formula  symmetry  functional  bulk elastic modulus [GPa]
SnSi$_{5}$  P$\bar{3}$m1  DFT-r2SCAN  82
HfBa$_{2}$Te$_{4}$  Pbam  r2SCAN+rVV10  35
TiMnS$_{2}$  P$\bar{6}$m2  DFT-r2SCAN  97
RbAg2Au3  P6/mmm  DFT-r2SCAN  77
InZr$_{4}$C$_{3}$  P6$_{3}$/mmc  DFT-PBEsol  163
HgTe$_{3}$  C2  DFT-r2SCAN  16
CaTl$_{2}$S$_{2}$  R$\bar{3}$m  r2SCAN+rVV10  28
WTa$_{9}$  R$\bar{3}$m  DFT-r2SCAN  212